Q: What does r2SCAN+rVV10 give for orthorhombic CsLa₂CuTeS₃ [#63]?
A: The E(VB) − E(VB−1) is 0.00 eV.

Task: estimate the r2SCAN result for PtP2O6 [Pmna].
Answer: E(VB) − E(VB−1) 0.00 eV

Task: estimate the r2SCAN result for orthorhombic Ca₂VO₄Br [#57].
Answer: E(VB) − E(VB−1) 0.00 eV

Task: estimate the r2SCAN+rVV10 result for monoclinic C₈H₈BrClO [#14].
Answer: E(VB) − E(VB−1) 0.00 eV

Q: What does r2SCAN give for Ba2AgCuSe2F2 [P-4m2]?
A: The E(VB) − E(VB−1) is 0.00 eV.

Task: estimate the r2SCAN+rVV10 result for tetragonal Pr₂O₂IBr [#99].
Answer: E(VB) − E(VB−1) 0.00 eV

Q: What does r2SCAN give for orthorhombic La₂ScSbO₇ [#74]?
A: The E(VB) − E(VB−1) is 0.23 eV.

Q: What does r2SCAN give for tetragonal Y₂Zr₂O₅Se₂ [#139]?
A: The E(VB) − E(VB−1) is 0.00 eV.

Task: estimate the r2SCAN+rVV10 result for monoclinic C₄H₁₈B₁₀N₂ [#15].
Answer: E(VB) − E(VB−1) 0.12 eV

Q: What does r2SCAN+rVV10 give for monoclinic C₁₇H₁₅BrOS [#4]?
A: The E(VB) − E(VB−1) is 0.00 eV.

Q: What does r2SCAN+rVV10 give for C13H13F3O3S [Cc]?
A: The E(VB) − E(VB−1) is 0.00 eV.

Q: What does r2SCAN give for rhombohedral K₂Ti(IO₃)₆ [#148]?
A: The E(VB) − E(VB−1) is 0.10 eV.

Q: What does r2SCAN give for BaY2Si2O7F2 [P-1]?
A: The E(VB) − E(VB−1) is 0.19 eV.

Task: estimate the r2SCAN+rVV10 result for triclinic C₁₇H₂₂N₂O₂ [#1].
Answer: E(VB) − E(VB−1) 0.34 eV

Task: estimate the r2SCAN result for triclinic CaHPO₄ [#1].
Answer: E(VB) − E(VB−1) 0.09 eV

Task: estimate the r2SCAN result for columbite-type MgV2O6 [Pbcn].
Answer: E(VB) − E(VB−1) 0.00 eV

Task: estimate the r2SCAN+rVV10 result for rhombohedral Rb₄SmTm₃Se₈ [#166].
Answer: E(VB) − E(VB−1) 0.00 eV

Task: estimate the r2SCAN result for monoclinic CsMgPO₄ [#14].
Answer: E(VB) − E(VB−1) 0.00 eV

Task: estimate the r2SCAN+rVV10 result for monoclinic HfI₂Br₂ [#13].
Answer: E(VB) − E(VB−1) 0.27 eV

Q: What does r2SCAN+rVV10 give for triclinic C₈H₁₄N₄O₄ [#2]?
A: The E(VB) − E(VB−1) is 0.26 eV.

Q: What does r2SCAN give for type-II clathrate Ge?
A: The E(VB) − E(VB−1) is 0.04 eV.

Task: estimate the r2SCAN+rVV10 result for triclinic C₄₀H₂₄S₂ [#2].
Answer: E(VB) − E(VB−1) 0.46 eV

Q: What does r2SCAN+rVV10 give for monoclinic C₅H₄N₄O [#14]?
A: The E(VB) − E(VB−1) is 0.00 eV.

Task: estimate the r2SCAN+rVV10 result for C11H9Cl2N3O4 [P-1].
Answer: E(VB) − E(VB−1) 0.05 eV